First-principles data

[r2SCAN on r2SCAN+rVV10 geometries] clean m-HfO₂(1̄11), intact adsorbed W(CO)6, at a coverage of 0.76/nm²: shift of the vacuum level by the adsorbate (relative to the adsorbate-free surface) = 0.37 eV